DFT results

r2SCAN predicts that Y3Hf3CoTe2 (space group P-62m) has an electric field gradient V_zz at Co of 0.48 ×10²¹ V/m², an EFG asymmetry parameter η at the Co site of 0.00, an abs(C_Q) for Co of 4.83 MHz, a frequency of the uppermost Co NQR line of 1.03 MHz, an electric field gradient V_zz at Te of -13.9 ×10²¹ V/m² and an EFG asymmetry parameter η at the Te site of 0.00.
r2SCAN predicts that AlSr₃Si₃ (space group No. 12) has a modulus of rigidity of 31.9 GPa, an elastic modulus of 77.1 GPa, a ν of 0.21, a crystallographic density D_x of 3.38 g cm⁻³, a bulk modulus under hydrostatic loading of 43.1 GPa and a universal elastic anisotropy (A_U) of 0.37.
r2SCAN predicts that Mn₅VTi₂B₂ (space group No. 127) has a titanium 3d density of states at the Fermi energy per eV per titanium atom of 0.43, a vanadium 3d density of states at the Fermi energy per eV per vanadium atom of 0.28, a manganese 3d density of states at the Fermi energy per eV per manganese atom of 0.56 and a boron 2p density of states at the Fermi energy per eV per boron atom of 0.076.
r2SCAN gives Ti5ON4 (space group Immm) a bandwidth of hyperbolic dispersion of 0.00 eV and an avg. Im ε_inter for λ from 800 to 2500 nm of 14.